Simulation summary

scalar-relativistic MP2 gives the Cr + Y system (two neutral atoms in free space) (lowest state identified, atoms colliding head-on, vs. initial relative kinetic energy) (remark: not checked against measurements; far from CCSD(T), as second order isn't enough) an internuclear separation at closest approach for E = 10 eV of 1.419 angstrom and an internuclear separation at closest approach for E = 30 eV of 1.245 angstrom. scalar-relativistic ωB97M-V predicts that the Ga + Cd system (two neutral atoms in free space) (lowest state identified, atoms colliding head-on, vs. initial relative kinetic energy) (remark: not checked against measurements) has an internuclear separation at closest approach for E = 1 eV of 2.167 angstrom, an internuclear separation at closest approach for E = 3 eV of 1.942 angstrom, an internuclear separation at closest approach for E = 10 eV of 1.655 angstrom, an internuclear separation at closest approach for E = 30 eV of 1.391 angstrom, an internuclear separation at closest approach for E = 100 eV of 1.117 angstrom and an internuclear separation at closest approach for E = 300 eV of 0.877 angstrom. scalar-relativistic LDA gives the Cl + Ba system (two neutral atoms in free space) (lowest state identified, atoms colliding head-on, vs. initial relative kinetic energy) (remark: not checked against measurements) an internuclear separation at closest approach for E = 1000 eV of 0.590 angstrom and an internuclear separation at closest approach for E = 3000 eV of 0.4007 angstrom. scalar-relativistic LDA predicts that the Se + Sb system (two neutral atoms in free space) (lowest state identified, atoms colliding head-on, vs. initial relative kinetic energy) (remark: not checked against measurements) has an internuclear separation at closest approach for E = 1 eV of 1.821 angstrom, an internuclear separation at closest approach for E = 3 eV of 1.761 angstrom, an internuclear separation at closest approach for E = 10 eV of 1.627 angstrom, an internuclear separation at closest approach for E = 30 eV of 1.426 angstrom, an internuclear separation at closest approach for E = 100 eV of 1.152 angstrom and an internuclear separation at closest approach for E = 300 eV of 0.910 angstrom. scalar-relativistic PBE0 gives the Na + Ca system (two neutral atoms in free space) (lowest state identified, atoms colliding head-on, vs. initial relative kinetic energy) (remark: not checked against measurements) an internuclear separation at closest approach for E = 1000 eV of 0.406 angstrom and an internuclear separation at closest approach for E = 3000 eV of 0.2467 angstrom. scalar-relativistic MP2 predicts that the Rh + Re system (two neutral atoms in free space) (lowest state identified, atoms colliding head-on, vs. initial relative kinetic energy) (remark: not checked against measurements; lacks spin-orbit coupling, which matters here) has an internuclear separation at closest approach for E = 30 eV of 1.386 angstrom and an internuclear separation at closest approach for E = 100 eV of 1.168 angstrom. scalar-relativistic LDA gives the Cl + Tl system (two neutral atoms in free space) (lowest state identified, atoms colliding head-on, vs. initial relative kinetic energy) (remark: not checked against measurements; lacks spin-orbit coupling, which matters here) an internuclear separation at closest approach for E = 1 eV of 1.786 angstrom, an internuclear separation at closest approach for E = 3 eV of 1.724 angstrom, an internuclear separation at closest approach for E = 10 eV of 1.582 angstrom, an internuclear separation at closest approach for E = 30 eV of 1.375 angstrom and an internuclear separation at closest approach for E = 100 eV of 1.099 angstrom. scalar-relativistic ωB97M-V gives an isolated system of two neutral platinum atoms (lowest state identified, atoms colliding head-on, vs. initial relative kinetic energy) (remark: not checked against measurements) an internuclear separation at closest approach for E = 300 eV of 1.019 angstrom, an internuclear separation at closest approach for E = 1000 eV of 0.783 angstrom and an internuclear separation at closest approach for E = 3000 eV of 0.591 angstrom. scalar-relativistic r2SCAN predicts that the Kr + Hf system (two neutral atoms in free space) (lowest state identified, atoms colliding head-on, vs. initial relative kinetic energy) (remark: not checked against measurements) has an internuclear separation at closest approach for E = 300 eV of 0.925 angstrom, an internuclear separation at closest approach for E = 1000 eV of 0.680 angstrom and an internuclear separation at closest approach for E = 3000 eV of 0.503 angstrom. scalar-relativistic MP2 gives the Fe + Te system (two neutral atoms in free space) (lowest state identified, atoms colliding head-on, vs. initial relative kinetic energy) (remark: not checked against measurements; less sure, as one determinant describes the pair poorly) an internuclear separation at closest approach for E = 100 eV of 1.101 angstrom. scalar-relativistic CCSD(T) predicts that an isolated pair of neutral Mn and La atoms (lowest electronic state found, head-on collision, by centre-of-mass energy) (remark: not checked against measurements; less sure, as one determinant describes the pair poorly) has an internuclear separation at closest approach for E = 1 eV of 1.921 angstrom and an internuclear separation at closest approach for E = 3 eV of 1.744 angstrom. scalar-relativistic LDA predicts that the Al + Zr system (two neutral atoms in free space) (lowest state identified, atoms colliding head-on, vs. initial relative kinetic energy) (remark: not checked against measurements) has an internuclear separation at closest approach for E = 1000 eV of 0.507 angstrom and an internuclear separation at closest approach for E = 3000 eV of 0.3338 angstrom.